{"formula": "GaN(0001), with three F for every four top Ga atoms, after adsorbing 1.0 HF per nm²", "case": "1.05 nm² cell", "xc": "r²SCAN+rVV10", "remark": "from a provisional projection; the polar slab has an unscreened field", "mean F-Ga ICOHP (added F bonded to 3 Ga) [eV]": -2.64, "mean F-Ga bond order ICOBI (added F bonded to 3 Ga)": 0.25}